1. YB<sub>3</sub>O<sub>6</sub> (No. 72), O<sub>i</sub>: r2SCAN with HSE06 band edges (remark: further charges may be stable) unpaired electrons (charge 0) 0.00, unpaired electrons (charge -1) 1, unpaired electrons (charge -2) 0.00
2. C (Fd-3m), interstitial Mn: r2SCAN with HSE06 band edges unpaired electrons (charge +1) 0.00, unpaired electrons (charge 0) 1, unpaired electrons (charge -1) 2, unpaired electrons (charge -2) 1
3. zinc-blende AlP (F-43m), O on P's site: r2SCAN with HSE06 band edges unpaired electrons (charge +1) 0.00, unpaired electrons (charge 0) 1, unpaired electrons (charge -1) 0.00
4. Ag<sub>2</sub>O<sub>3</sub> (No. 43), Va<sub>O</sub>, site 16b at 0.02 0.33 0.12: r2SCAN with HSE06 band edges (remark: further charges may be stable) unpaired electrons (charge +2) 0.00, unpaired electrons (charge +1) 1